Formula; Space group; experiment; Functional; Remark; Formation energy [eV per atom]
As2La3P; Immm; -; DFT-PBEsol; -; -1.5
carborundum; Ama2; SiC (phase not stated): formation enthalpy = -15.2 kcal/mol; optPBE-vdW; -; 0.7
GeMgS3SeZn; P1; -; DFT-r2SCAN; -; -0.9
Ru2IrSi3; P4/mmm; -; BLYP; doubtful: it includes the strain energy of another functional's geometry; -0.2
AsBeCaH; P3m1; -; DFT-PBEsol; -; -0.8
Hf2N2Se; P6_3/mmc; -; vdW-DF; doubtful: it includes the strain energy of another functional's geometry; -1.8
Al2O6ScY; P1; -; DFT-PBEsol; -; -3.2
Ge2HfO8Ti; Cm; -; DFT-PBEsol; -; -2.5
IrRuSe6Sr; P312; -; WC; doubtful: it includes the strain energy of another functional's geometry; -0.5
LaLiTe2; P-3m1; -; PET-OMat-S (machine-learned potential); -; -1.4
Y3Al; Pm-3m; -; DFT (LDA); -; -0.2
MoNb; C2/m; -; DFT-HSE06; doubtful: it includes the strain energy of another functional's geometry; -0.1
HfTiZrPd; P4mm; -; DFT-HSE06; doubtful: it includes the strain energy of another functional's geometry; -0.3
TaNbN2; Pmm2; -; PET-MAD-S 1.6 (machine-learned potential); -; -1.4
PdSn; Cmcm; -; DFT-r2SCAN; -; -0.4
Al3Ca2GaZn4; C222; -; optB86b-vdW; doubtful: it includes the strain energy of another functional's geometry; -0.3
Fr3AtI2Br3Cl3; Cm; -; PET-MAD-S 1.6 (machine-learned potential); -; -1.4
PdAg; P-6m2; -; DFT (LDA); -; 0.0
LaNRh2Si2; I4/mmm; -; DFT (LDA); -; -1.3
Cd3S2Te3Zn2; Imm2; -; DFT-r2SCAN; -; -0.7
TiAl2Si; Cmcm; -; PET-MAD-S 1.6 (machine-learned potential); -; -0.3
HfNb3S6; R-3; -; MACE-MPA-0 (machine-learned potential); -; -1.1
HgMg6O7; I4/mmm; -; DFT-PBEsol; -; -2.4
H4K2Pt; I4/mmm; -; MS2; -; -0.4